{"formula": "adlayer of tmm on Ru(0001)", "case": "1.02 nm² cell, tmm: trimethylenemethane", "xc": "optB88-vdW//rev-vdW-DF2", "average formation energy per adsorbate with respect to CH₄ and H₂ gases, 1.0 adsorbates/nm² [eV]": 2.14, "average formation energy per adsorbate with respect to CH₄ and H₂ gases, 2.0 adsorbates/nm² [eV]": 2.28, "average formation energy per adsorbate with respect to CH₄ and H₂ gases, 2.9 adsorbates/nm² [eV]": 2.39, "average formation energy per adsorbate with respect to CH₄ and H₂ gases, 3.9 adsorbates/nm² [eV]": 2.64}
{"formula": "(CH₃)₃CN/MoSi₂(110) adlayer (tetragonal, Mo/Si-terminated substrate)", "case": "cell cross-section 1.61 nm^2", "xc": "rev-vdW-DF2", "remark": "not checked against measurements", "ΔEf per adsorbate at θ = 0.6 nm⁻² (ref. CH₄(g), NH₃(g), H₂(g)) [eV]": 1.22, "ΔEf per adsorbate at θ = 1.2 nm⁻² (ref. CH₄(g), NH₃(g), H₂(g)) [eV]": 1.26, "ΔEf per adsorbate at θ = 1.9 nm⁻² (ref. CH₄(g), NH₃(g), H₂(g)) [eV]": 1.30, "ΔEf per adsorbate at θ = 2.5 nm⁻² (ref. CH₄(g), NH₃(g), H₂(g)) [eV]": 1.50, "ΔEf per adsorbate at θ = 3.1 nm⁻² (ref. CH₄(g), NH₃(g), H₂(g)) [eV]": 1.72}
{"formula": "P adatom layer on the (110) face of molybdenum", "case": "cell cross-section 1.12 nm^2", "xc": "rev-vdW-DF2", "remark": "at best metastable in rev-vdW-DF2; a forced packing, past saturation", "average formation energy per adsorbate with respect to PH₃ and H₂ gases, 17.8 adsorbates/nm² [eV]": -0.96}